Simulation summary

Within PET-OMAD-S+D3(BJ) (machine-learned potential), ordered AlAs<sub>0.4</sub>Sb<sub>0.6</sub> (I-4m2, no. 119) is found to have a Voigt–Reuss–Hill shear modulus of 30.89 GPa, a VRH-averaged elastic modulus E of 79.24 GPa, a c<sub>11</sub> of 107.2 GPa, a c<sub>12</sub> of 27.60 GPa, a c<sub>13</sub> of 47.43 GPa and a c<sub>33</sub> of 87.72 GPa.
HgCd<sub>2</sub>Mg<sub>3</sub>Te<sub>6</sub> (P3m1, no. 156) was studied in PET-MAD-S 1.6 (machine-learned potential), where its Voigt–Reuss–Hill shear modulus equals 13.59 GPa, its VRH-averaged elastic modulus E equals 36.33 GPa, its c<sub>11</sub> equals 56.71 GPa, its c<sub>12</sub> equals 29.91 GPa, its c<sub>13</sub> equals 24.05 GPa and its c<sub>33</sub> equals 63.25 GPa.
VTl<sub>3</sub>Se<sub>3</sub>S (R3m, no. 160) was studied in PET-OMat-S (machine-learned potential), where its Voigt–Reuss–Hill shear modulus equals 6.76 GPa, its VRH-averaged elastic modulus E equals 18.30 GPa, its maximum zone-centre vibrational frequency of the computational cell equals 459.1 cm^-1, its excess enthalpy over a mechanical mixture of I-43m Tl<sub>3</sub>VS<sub>4</sub> and I-43m Tl<sub>3</sub>VSe<sub>4</sub> equals -2.600 meV/atom, its Voigt-Reuss-Hill Poisson ratio ν<sub>VRH</sub> equals 0.354 and its polycrystalline longitudinal sound velocity equals 2.163 km/s.
LiKTe (P-6m2, no. 187) was studied in PET-MAD-S 1.6+D3(BJ) (machine-learned potential), where its Voigt–Reuss–Hill shear modulus equals 15.08 GPa, its VRH-averaged elastic modulus E equals 36.29 GPa, its c<sub>11</sub> equals 52.31 GPa, its c<sub>12</sub> equals 13.55 GPa, its c<sub>13</sub> equals 5.33 GPa and its c<sub>33</sub> equals 35.54 GPa.
Within PET-OMat-S (machine-learned potential), ordered Ta<sub>0.5</sub>Nb<sub>0.5</sub>Ti<sub>0.5</sub>Hf<sub>1.5</sub>Si<sub>2</sub> (Pm, no. 6) is found to have a Voigt–Reuss–Hill shear modulus of 101.7 GPa, a VRH-averaged elastic modulus E of 252.6 GPa, a maximum zone-centre vibrational frequency of the computational cell of 449.0 cm^-1, an excess enthalpy over a mechanical mixture of P4/m TaTiNb<sub>4</sub>Si<sub>4</sub> and P4/m TaTiHf<sub>4</sub>Si<sub>4</sub> of 0.908 meV/atom, a Voigt-Reuss-Hill Poisson ratio ν<sub>VRH</sub> of 0.242 and a polycrystalline longitudinal sound velocity of 5.601 km/s.
alpha′-Ga<sub>2</sub>S<sub>3</sub> (Cc, no. 9) was studied in DFT (r2SCAN), where its Voigt–Reuss–Hill shear modulus equals 27.01 GPa, its VRH-averaged elastic modulus E equals 65.54 GPa, its Voigt-Reuss-Hill Poisson ratio ν<sub>VRH</sub> equals 0.213, its polycrystalline longitudinal sound velocity equals 4.553 km/s, its v<sub>t</sub> (polycrystal) equals 2.749 km/s and its θ<sub>D</sub> from elastic constants equals 323.5 K.
TiW<sub>3</sub>Si<sub>8</sub> (P4/mmm, no. 123) was studied in PET-OMAD-S (machine-learned potential), where its Voigt–Reuss–Hill shear modulus equals 143.3 GPa, its VRH-averaged elastic modulus E equals 343.5 GPa, its c<sub>11</sub> equals 321.6 GPa, its c<sub>12</sub> equals 135.0 GPa, its c<sub>13</sub> equals 98.15 GPa and its c<sub>33</sub> equals 408.7 GPa.
Within PET-MAD-S 1.6 (machine-learned potential), CdK<sub>2</sub>F<sub>6</sub> (Fm-3m, no. 225) is found to have a Voigt–Reuss–Hill shear modulus of 11.07 GPa, a VRH-averaged elastic modulus E of 28.25 GPa, a c<sub>11</sub> of 33.35 GPa, a c<sub>12</sub> of 14.93 GPa, a c<sub>44</sub> of 12.51 GPa and a Voigt-Reuss-Hill Poisson ratio ν<sub>VRH</sub> of 0.277.
Within PET-OMAD-S (machine-learned potential), Cu2HgSiSSe3 (Cm) is found to have a Voigt–Reuss–Hill shear modulus of 23.15 GPa, a VRH-averaged elastic modulus E of 62.47 GPa, a Voigt-Reuss-Hill Poisson ratio ν<sub>VRH</sub> of 0.349, a polycrystalline longitudinal sound velocity of 4.035 km/s, a v<sub>t</sub> (polycrystal) of 1.943 km/s and a θ<sub>D</sub> from elastic constants of 235.2 K.
ZrTi2AgIn2 (I4/mmm) was studied in PET-OMat-S (machine-learned potential), where its Voigt–Reuss–Hill shear modulus equals 42.71 GPa, its VRH-averaged elastic modulus E equals 111.4 GPa, its c<sub>11</sub> equals 134.5 GPa, its c<sub>12</sub> equals 68.05 GPa, its c<sub>13</sub> equals 79.38 GPa and its c<sub>33</sub> equals 131.8 GPa.
InCdCuS<sub>3</sub> (Cm, no. 8) was studied in DFT (PBEsol), where its Voigt–Reuss–Hill shear modulus equals 22.93 GPa, its VRH-averaged elastic modulus E equals 62.02 GPa, its Voigt-Reuss-Hill Poisson ratio ν<sub>VRH</sub> equals 0.352, its polycrystalline longitudinal sound velocity equals 4.546 km/s, its v<sub>t</sub> (polycrystal) equals 2.171 km/s and its θ<sub>D</sub> from elastic constants equals 259.4 K.
Within DFT (PBEsol), TaLi<sub>3</sub>SSe<sub>3</sub> (R3m, no. 160) is found to have a Voigt–Reuss–Hill shear modulus of 5.69 GPa, a VRH-averaged elastic modulus E of 14.42 GPa, a c<sub>11</sub> of 17.19 GPa, a c<sub>12</sub> of 4.72 GPa, a c<sub>13</sub> of 8.59 GPa and a c<sub>33</sub> of 14.89 GPa.
Within SevenNet-l3i5 (machine-learned potential), Zn<sub>2</sub>Cu<sub>2</sub>CdSe<sub>5</sub> (R3m, no. 160) is found to have a Voigt–Reuss–Hill shear modulus of 12.63 GPa, a VRH-averaged elastic modulus E of 35.22 GPa, a c<sub>11</sub> of 77.35 GPa, a c<sub>12</sub> of 46.20 GPa, a c<sub>13</sub> of 40.64 GPa and a c<sub>33</sub> of 87.82 GPa.
Within SevenNet-0+D3(BJ) (machine-learned potential), Ge3Ga3Sb3SeS2 (P31m) is found to have a Voigt–Reuss–Hill shear modulus of 15.40 GPa, a VRH-averaged elastic modulus E of 41.71 GPa, a maximum zone-centre vibrational frequency of the computational cell of 282.6 cm^-1, an excess enthalpy over a mechanical mixture of P3m1 GeGaSbSe and P3m1 GeGaSbS of -0.591 meV/atom and a Voigt-Reuss-Hill Poisson ratio ν<sub>VRH</sub> of 0.354.
Within DFT (PBEsol), Ba<sub>2</sub>RbSbO (P4/mmm, no. 123) is found to have a Voigt–Reuss–Hill shear modulus of 24.87 GPa, a VRH-averaged elastic modulus E of 61.56 GPa, a c<sub>11</sub> of 73.55 GPa, a c<sub>12</sub> of 31.42 GPa, a c<sub>13</sub> of 15.54 GPa and a c<sub>33</sub> of 80.54 GPa.
Within PET-OMat-S (machine-learned potential), Sr2HfSe4 (Pbam) is found to have a Voigt–Reuss–Hill shear modulus of 22.14 GPa, a VRH-averaged elastic modulus E of 56.70 GPa, a Voigt-Reuss-Hill Poisson ratio ν<sub>VRH</sub> of 0.280, a polycrystalline longitudinal sound velocity of 3.626 km/s, a v<sub>t</sub> (polycrystal) of 2.003 km/s and a θ<sub>D</sub> from elastic constants of 216.8 K.